PBEsol gives HfSeI2 in R3m (remark: doubtful: it relaxed to a cell whose proportions differ from the given one's by over 8%) a hole conductivity effective mass (directional harmonic mean) of 1.277 m₀, a GH of 9.70 GPa, a Hill Young's modulus EH of 25.16 GPa, an elastic constant C11 of 49.94 GPa and an elastic constant C12 of 34.16 GPa.

TASK gives CaBeAsH in P3m1, trigonal (at the lattice parameters of CaBePH) a hole conductivity effective mass (directional harmonic mean) of 0.562 m₀.

mBJ predicts that InGaZnO4 in R3m (+3% shear strain between [11-20] and [1-100]) (remark: doubtful) has a hole conductivity effective mass (directional harmonic mean) of 1.796 m₀.

PBEsol predicts that SiGeS₄ in C2, monoclinic (remark: doubtful: two programs disagree under PBEsol) has a hole conductivity effective mass (directional harmonic mean) of 1.119 m₀.

LDA gives TeO₂ (tellurium dioxide) in C2/c, monoclinic a hole conductivity effective mass (directional harmonic mean) of 0.973 m₀.

r²SCAN predicts that BaSrCuAsO in Cm, monoclinic has a hole conductivity effective mass (directional harmonic mean) of 0.367 m₀.

r2SCAN+D4 predicts that InSeBr (indium selenide bromide) in P6₃mc, hexagonal has a hole conductivity effective mass (directional harmonic mean) of 0.582 m₀.

r²SCAN predicts that C6F6 in P21/c has a hole conductivity effective mass (directional harmonic mean) of 4.804 m₀.